First-principles data

Pt-Ni-Zn compound Pt2NiZn in I4/mmm, No. 139, nonmagnetic calculation by OFR2 (remark: doubtful: it includes the strain energy of another functional's geometry) → energy relative to the ferromagnetic start 75.68 meV per Ni atom